Simulation summary

cubic NaIn2 (space group F-43m, no. 216) by r2SCAN meta-GGA -> net magnetization 0.00 μB per atom
monoclinic FeRuO3F2 (space group Cc, no. 9) by r2SCAN meta-GGA -> net magnetization 0.00 μB per atom
monoclinic (AsBr3)2(As4O4Se2) (space group C2, no. 5) by r²SCAN+D4 -> net magnetization 0.00 μB per atom
trigonal Cs2WF6 (space group P-3m1, no. 164) by r²SCAN+U (remark: the magnetic order is undecided) -> net magnetization 0.22 μB per atom